Simulation summary

We ran r²SCAN+rVV10 on rubidium cadmium antimonide (RbCdSb) (No. 129) and found that its mass per unit volume is 5.27 g/cm3, its formation energy ΔEcp relative to the most competing phases is -102 meV/atom, its atomization energy per atom is 2.16 eV/atom and its DOS at the Fermi level is 0.07 per eV per atom.